First-principles data

Q: What does DFT (PBE) give for N2 Ti1 Zr1 (space group P4/mmm) ((001)-plane biaxial strain: -2.4%)?
A: The density of states within about 0.2 eV of the Fermi energy is 0.413 states/eV per atom, the mean carrier speed at the Fermi energy is 7.145 10⁵ m/s, the E(ε) − E(0) is 25.03 meV/atom and the mean biaxial stress (tension positive) is -16.03 GPa.

Q: What does MACE-MPA-0 (machine-learned potential) give for C2 Mo1 V1 (space group P4/mmm) (remark: without LO-TO splitting)?
A: The highest optical phonon frequency at Γ is 496 1/cm.